Computed values

| crystal | system | theory | remark | result |
|---|---|---|---|---|
| diamond (Fd-3m) with 3.12% of the C atoms replaced by Bi (5.5×10²¹ cm⁻³) | neutral dopants in a periodic supercell, undoped r2SCAN lattice parameters, without SOC | LAK on r2SCAN geometries | not checked against measurements; its carriers are neither clearly free nor bound | doping-induced valence band edge shift (aligned at the host cores) 0.635 eV; unfolded spectral weight of the valence band maximum 63 %; Bi contribution to the valence band maximum 16 % |
| GaAlAs2:Be (P-4m2, [Be] = 6.8×10²⁰ cm⁻³, 6.25% of Ga sites) | ordered alloy, neutral dopants in a periodic supercell, undoped r2SCAN lattice parameters, without SOC | TASK on r2SCAN geometries | not checked against measurements | doping-induced valence band edge shift (aligned at the host cores) 0.065 eV; unfolded spectral weight of the valence band maximum 99 %; Be contribution to the valence band maximum 0.6 %; CBM shift upon doping, with host-core alignment 0.079 eV; unfolded spectral weight of the conduction band minimum 93 %; CBM weight on Be 0.3 % |
| R3m InGaZnO4 with Ce substituted for 6.25% of the Ga atoms (7.7×10²⁰ cm⁻³) | Ga and Zn ordered into separate layers, periodic impurities in the neutral charge state, lattice vectors from r2SCAN before doping, SOC off | LAK on r2SCAN geometries | not checked against measurements; its carriers are neither clearly free nor bound | doping-induced valence band edge shift (aligned at the host cores) 0.004 eV; unfolded spectral weight of the valence band maximum 96 %; Ce contribution to the valence band maximum 0.1 %; valence-band-edge spin splitting ΔEv (minority − majority) 0.001 eV |
| Tl-substituted AlN (P63mc, Al-site dopant fraction 2.78%, dopant concentration 1.3×10²¹ cm⁻³) | neutral dopants in a periodic supercell, undoped r2SCAN lattice parameters, without SOC | DFT-r2SCAN | not checked against measurements | doping-induced valence band edge shift (aligned at the host cores) 0.041 eV; unfolded spectral weight of the valence band maximum 83 %; Tl contribution to the valence band maximum 3.5 %; CBM shift upon doping, with host-core alignment -0.772 eV; unfolded spectral weight of the conduction band minimum 54 %; CBM weight on Tl 31 % |